formula  space group  method  remark  energy of mixing from CaAu2Ge2 and CaAu2Si2 in the I4/mmm structure [meV/atom]
orthorhombic Au₂CaSiGe  Fmm2  mBEEF  doubtful: it includes the strain energy of another functional's geometry  4.535